Simulation summary

1. ScGaAl2N4 in P-42m: WC formation energy -1.21 eV/atom
2. Cu₂Hf in P6/mmm, hexagonal: PET-MAD-S 1.6 (machine-learned potential) formation energy -0.14 eV/atom
3. LiY2Ag in P4/mmm: LDA formation energy -0.13 eV/atom
4. As₄Ga₅P in I4̄m2, tetragonal: r2SCAN+D3(BJ) formation energy -0.45 eV/atom
5. Cu₆IrSc in Fm3̄m, cubic: PET-MAD-S 1.6 (machine-learned potential) formation energy -0.08 eV/atom
6. Si₂TaZn in P4/mmm, tetragonal: r²SCAN formation energy 0.15 eV/atom
7. Be₂CdSTe₂ in C222, orthorhombic: PET-OMAD-S (machine-learned potential) formation energy -0.24 eV/atom
8. AsBi₂SbY₄ in P2/m, monoclinic: HSE06 formation energy -1.35 eV/atom
9. PtSe₆Sn₂ in P3̄1m, trigonal: rVV10 formation energy -0.35 eV/atom
10. CrS₆V₂ in P3̄1m, trigonal: HSE06 (remark: doubtful: it includes the strain energy of another functional's geometry) formation energy -0.87 eV/atom
11. CdMg₃O₄ in P4/nmm, tetragonal: SevenNet-0 (machine-learned potential) formation energy -2.22 eV/atom
12. Al₂GaInO₆ in R3m, rhombohedral: r²SCAN formation energy -2.51 eV/atom
13. Ge₃Pb₄Si in Pmm2, orthorhombic: HSE06 formation energy 0.27 eV/atom
14. Ta3OsRu2Fe3Zn3 in Imm2: BLYP (remark: doubtful: it includes the strain energy of another functional's geometry) formation energy -0.13 eV/atom
15. CuGaSn in P4/nmm, tetragonal: SOGGA (remark: doubtful: it includes the strain energy of another functional's geometry) formation energy -0.05 eV/atom
16. F₆LiRb₂Sc in Fm3̄m, cubic: HSE06 formation energy -3.48 eV/atom